DFT results

K₃TeF (Pm3̄m, #221) by AFQMC on the volume (with the RPA's size correction and r2SCAN+rVV10's curve) -> bulk modulus by AFQMC 26 GPa, volume by AFQMC 28.40 Å³ per atom
KNaZnGe (Pmmn, #59) by r2SCAN+rVV10 -> volume 26.6 Å³ per atom
KTbTe₄ (P4/nbm, #125) by DFT-r2SCAN -> density 5.69 g/cm³, energy above competing phases 5 meV/atom
Ca2Ge2Bi (Immm), no spin by DFT-r2SCAN -> density 5.53 g/cm³, cohesive energy 3.42 eV/atom, states at Fermi level 0.43 per eV per atom
C₆H₂O₄Cl₂ (P2₁/c, #14) by r2SCAN+D4 -> net moment 0.00 μB per atom
Li₂CoH₇ (Fmm2, #42) by DFT-r2SCAN -> calculated band gap 2.59 eV
Fr2NaSbCl6 (P63mc) by HSEsol -> net moment 0.00 μB per atom
Sb₆O₁₃ (Cm, #8) by DFT-r2SCAN -> net moment 0.00 μB per atom
RaCu₂S₂ (I4/mmm, #139) by HSEsol -> energy of formation -1.11 eV per atom
Na₃NbO₄ (P2/c, #13) by DFT-r2SCAN -> density 3.90 g/cm³, energy above competing phases 8 meV/atom, cohesive energy 5.06 eV/atom [observed: Na3NbO4 (monoclinic, C2/m): density 3.84 g/cm³]
La₂Cu₂Sb₃As (I4mm, #107) by r2SCAN+rVV10 -> volume 23.7 Å³ per atom
Cs₁₀Ag₅F₁₆ (I4/m, #87) by DFT-HSE06 -> band gap by HSE06 1.79 eV
MnGeP2 (I-42d) by DFT-r2SCAN -> density 3.82 g/cm³, energy above competing phases 57 meV/atom, cohesive energy 3.74 eV/atom
Ti₄Re₃Pt (Im3̄m, #229) by DFT-PBE -> density 12.89 g/cm³, energy above competing phases -44 meV/atom, cohesive energy 6.83 eV/atom, states at Fermi level 0.74 per eV per atom
ScNi₂Al₅ (I4/mmm, #139) by DFT-r2SCAN -> net moment 0.00 μB per atom
LiSrAsO4 (I-4) by DFT-r2SCAN -> energy of formation -2.33 eV per atom